| crystal | space group | case | theory | remark | result |
|---|---|---|---|---|---|
| CrB-type YGe | Cmcm | (110) surface, 15.8 Å film | PBEsol | - | electronic density of states near the Fermi level (within about 0.2 eV) 0.633 states/eV per atom |
| Rb2Pt3S4 | Fmmm, no. 69 | O_{S} defect, on 1 of 16 sublattice sites | HSE06 | - | calculated largest gap near E_F 2.501 eV; calculated energy gap between occupied and unoccupied states 2.501 eV |
| YbVO4 | I41/amd | (100) surface, 10.5 Å film | PBEsol | 4f levels left out | E_vac − E_VBM 7.39 eV |
| Ti3Pt | Pm-3n | Cd substituting for Ti, 8.33% Cd | PBEsol | - | electronic density of states near the Fermi level (within about 0.4 eV) 1.140 states/eV per atom |
| Ba2AgO6I | R-3 | Br substituting for I, 1 in 4 | HSE06 | - | calculated energy gap between occupied and unoccupied states 1.400 eV |
| Pt2In3 | P-3m1, no. 164 | Cd_{In} defect (11-fold site), on 1 of 18 sublattice sites | HSE06 | - | substitution energy E_sub 0.24 eV |
| Zr2Ta2AlC3 | P3m1 | neutral Al vacancy (next to 6 Al and 6 Zr), 48-atom cell | r²SCAN | - | mean radial displacement of the defect's first coordination shell (positive outward) -0.008 Å; largest host-atom relaxation distance 0.038 Å |
| Ti4SiCN | Cmc21 | - | PBEsol | - | electronic density of states near the Fermi level (within about 0.4 eV) 0.461 states/eV per atom; mixing enthalpy with respect to Cmcm Ti4SiN2 and Cmcm Ti4SiC2 -14.97 meV atom⁻¹ |
| V2CoGa | P4/mmm | - | HSE06 | - | electronic density of states near the Fermi level (within about 0.4 eV) 0.714 states/eV per atom |
| Zr5Sb3Se | P63/mcm, no. 193 | neutral Se_{i} defect, 36-site supercell, all Δμ = 0 relative to the elemental phases | OFR2 | doubtful: it includes the strain energy of another functional's geometry | E_form 2.41 eV |
| Ca3YAl8 | P3m1, no. 156 | neutral V_{Ca} defect (next to 12 Al, 3 Ca and 1 Y), calculated in a cell of 36 atoms | HISS | - | electronic density of states near the Fermi level (within about 0.4 eV) 0.406 states/eV per atom |
| Zr3SiN | Cmcm, no. 63 | Ge_{Si} defect, on 1 of 6 sublattice sites | HSE06 | - | substitution energy E_sub 0.03 eV |